Relaxed structures from a DFT study of these cases:
- a 2-atom Pd cluster on θ-TaN(0001), with a full layer of NH in the places of the next N
- a single Pd adatom on θ-TaN(0001), with a full layer of NH in the places of the next N
- a 3-atom Pd cluster on θ-TaN(0001), with a full layer of NH in the places of the next N
- a 4-atom Pd cluster on θ-TaN(0001), with a full layer of NH in the places of the next N
- a 5-atom Pd cluster on θ-TaN(0001), with a full layer of NH in the places of the next N
- a 6-atom Pd cluster on θ-TaN(0001), with a full layer of NH in the places of the next N

They can include metastable forms and reference structures, such as a clean host or a free molecule. Learned potentials proposed many of the starting structures, and made any amorphous part.

A slab (H12N48Pd6Ta48, net moment 2.2 μB), relaxed in RPBE with the first 36 atoms held:
114
Lattice="10.1499 0 0 -5.0749 8.79 0 0 0 29.4" pbc="T T F"
Ta 0 0 2
Ta 5.075 0 2
Ta 2.537 1.465 2
Ta 7.612 1.465 2
Ta 0 2.93 2
Ta 5.075 2.93 2
Ta -2.538 4.395 2
Ta 2.537 4.395 2
Ta 0 5.86 2
Ta 5.075 5.86 2
Ta -2.538 7.325 2
Ta 2.537 7.325 2
N 3.383 0 3.44
N 8.458 0 3.44
N 0.846 1.465 3.44
N 5.921 1.465 3.44
N -1.692 2.93 3.44
N 3.383 2.93 3.44
N 0.846 4.395 3.44
N 5.921 4.395 3.44
N -1.692 5.86 3.44
N 3.383 5.86 3.44
N -4.229 7.325 3.44
N 0.846 7.325 3.44
Ta 0 0 4.88
Ta 5.075 0 4.88
Ta 2.537 1.465 4.88
Ta 7.612 1.465 4.88
Ta 0 2.93 4.88
Ta 5.075 2.93 4.88
Ta -2.538 4.395 4.88
Ta 2.537 4.395 4.88
Ta 0 5.86 4.88
Ta 5.075 5.86 4.88
Ta -2.538 7.325 4.88
Ta 2.537 7.325 4.88
N 3.383 0.001 6.336
N 8.458 0 6.335
N 0.847 1.465 6.336
N 5.922 1.465 6.336
N -1.692 2.93 6.335
N 3.383 2.929 6.336
N 0.845 4.396 6.336
N 5.921 4.395 6.335
N -1.692 5.86 6.335
N 3.383 5.86 6.335
N -4.23 7.324 6.336
N 0.846 7.325 6.335
Ta 0.001 0 7.814
Ta 5.074 0.002 7.813
Ta 2.537 1.465 7.821
Ta 7.614 1.465 7.814
Ta 0.001 2.93 7.814
Ta 5.074 2.929 7.814
Ta -2.537 4.395 7.813
Ta 2.537 4.393 7.814
Ta -0.001 5.862 7.813
Ta 5.074 5.858 7.813
Ta -2.539 7.326 7.813
Ta 2.537 7.325 7.813
N 5.925 1.466 9.235
N -1.687 2.931 9.238
N 0.844 4.397 9.235
N 5.919 4.391 9.238
N -1.694 5.863 9.238
N 3.38 5.857 9.238
N 0.844 7.329 9.238
N 5.918 7.322 9.235
N 3.387 8.789 9.238
N 3.379 0.008 9.25
N 0.853 1.464 9.252
N 3.38 2.923 9.252
Ta 5.082 0.014 10.721
Ta 7.626 1.465 10.732
Ta 0.007 2.942 10.723
Ta 5.083 2.917 10.722
Ta -2.537 4.395 10.724
Ta 2.523 4.395 10.721
Ta 5.068 5.848 10.731
Ta -0.006 5.87 10.73
Ta -2.553 7.326 10.719
Ta 2.537 7.325 10.723
Ta 5.081 8.777 10.722
Ta 2.537 1.466 10.761
N 0.799 1.465 12.002
N 5.935 1.463 11.98
N 8.455 2.932 11.983
N 3.406 2.971 12
N 0.839 4.409 11.978
N 5.924 4.396 11.982
N -1.694 5.858 11.98
N 3.381 5.863 11.982
N 0.848 7.326 11.98
N 5.914 7.312 11.978
N -1.665 8.741 11.991
N 3.38 8.788 11.982
H 0.509 1.447 12.994
H 5.895 1.458 13
H -1.692 2.945 13.001
H 3.555 3.199 12.993
H 0.854 4.379 12.998
H 5.931 4.393 13
H -1.704 5.864 12.998
H 3.374 5.867 13
H -4.213 7.345 12.997
H 0.847 7.334 12.998
H -1.548 8.541 12.996
H 3.381 8.773 13.001
Pd 2.485 1.503 13.93
Pd -2.26 8.266 15.716
Pd 4.406 1.632 15.784
Pd 0.666 1.063 15.906
Pd 2.249 3.222 15.989
Pd 2.62 1.224 17.74
